| Formula | Space group | Case | Method | Remark | Result | experimental value |
|---|---|---|---|---|---|---|
| Ta$_4$Cr$_3$ | P6/mmm | +3.6% uniaxial strain along [0001], other dimensions held | HSE06 | - | softest optical mode frequency at q = 0 (negative if unstable) 92.50 1/cm | - |
| ordered Si$_{0.5}$Sn$_{0.5}$ | Cm | - | PBEsol | without LO-TO splitting | highest optical phonon frequency at Γ 451 1/cm | - |
| Nb$_3$W$_5$ | I$\bar{4}$m2 | - | PBEsol | - | softest optical mode frequency at q = 0 (negative if unstable) 127.1 1/cm; e-ph resistivity at 300 K (I ∥ ab) 4.145 μΩ·cm; phonon contribution to the c-axis resistivity at 300 K 5.357 μΩ·cm; electron-phonon interaction constant lambda 0.216; electron mean free path at 300 K 19.71 nm | - |
| HfTiSi$_2$S$_8$ | I$\bar{4}$m2 | -2.25% uniaxial strain along [100], other dimensions held | HSE06 | - | theoretical lowest direct bandgap 2.071 eV | - |
| titanium monosilicide | P4/mmm | - | OFR2 | - | volume per atom 14.2 Å^3/atom | - |
| LaScP | I4/mmm | - | r²SCAN | - | C$_{33}$ 128.8 GPa; C$_{44}$ 27.49 GPa; Poisson's ratio (Hill) 0.298; aggregate compressional wave velocity V$_P$ 4.923 km/s; transverse acoustic velocity v$_T$ in polycrystalline form 2.641 km/s; Debye temperature from elastic constants 305.7 K | - |
| stannic oxide | Cc | - | PBEsol | without LO-TO splitting | highest optical phonon frequency at Γ 842 1/cm | SnO2 (rutile, P42/mnm): highest zone-centre phonon = 782 cm⁻¹ (single crystal, B2g, Raman active) |
| ordered Sc$_{0.5}$Al$_{0.5}$N | R3m | +2% biaxial strain in the (0001) plane | PET-OMAD-S (machine-learned potential) | without LO-TO splitting | highest optical phonon frequency at Γ 674 1/cm | - |
| C15 ZrNi$_2$ | - | - | r²SCAN | - | heat of formation -0.39 eV atom⁻¹ | - |
| CuCNTe | R3m | - | GW (G₀W₀@HSE06) | - | theoretical lowest direct bandgap 2.931 eV | - |
| SbInSe$_2$Te | Cm | - | TASK | - | theoretical band gap 0.37 eV | - |
| Ag$_3$TaSSe$_3$ | R3m | - | r2SCAN+D3(BJ)-ATM | - | volume per atom 28.8 Å^3/atom | - |
| CaAlYZn | P4mm | - | PBEsol | - | Debye temperature from elastic constants 327.1 K | - |
| NH$_4$At | Imm2 | - | HSE06 | doubtful: the pseudopotential, basis or grid may have caused an error | theoretical lowest direct bandgap 6.995 eV | - |
| trirutile zinc tantalate | - | -3% uniaxial strain along [001] | PBEsol | - | strain energy E$_s$ 9.244 meV per atom; axial stress under uniaxial loading (tensile positive) -8.722 GPa | - |
| Sc2HfO5 | C2/c | - | r2SCAN+D3(BJ)-ATM | doubtful | hole effective mass (harmonic mean over directions) 2.149 m_e | - |
| PdRh$_3$ | P$\bar{6}$m2 | - | rSCAN | - | theoretical band gap 0.00 eV | - |
| PbRuTeO6 | P312 | - | PBEsol | - | largest local spin magnetic moment μ$_{spin}$ 1.181 μB | - |
| stannite copper zinc tin selenide | - | +1% biaxial strain in the (110) plane | r²SCAN | - | out-of-plane strain ε$_⊥$ for the (110) orientation -0.777 % | - |
| Sc2InYN4 | C2/m | - | PBEsol on HSE06 bands + spin-orbit coupling | - | direction-averaged μ$_e$ at 300 K 269.6 cm2/V·s; hole mobility μ$_h$ at 300 K (averaged over directions) 77.77 cm2/V·s | - |
| ScAuGe | F$\bar{4}$3m | +1.6% uniaxial strain along [111], other dimensions held | HSE06 | - | theoretical lowest direct bandgap 1.076 eV | - |
| ordered K$_{0.2}$Na$_{0.8}$F | R$\bar{3}$m | - | LDA | - | hole effective mass (harmonic mean over directions) 2.674 m_e | - |
| AsAt3 | R-3 | at 3 GPa | r2SCAN+D3(BJ) | - | theoretical lowest direct bandgap 1.536 eV | - |
| Fe$_3$PdN | Pm$\bar{3}$m | - | optB86b-vdW+SOC | - | net magnetic moment μ 1.61 μ_B/atom | - |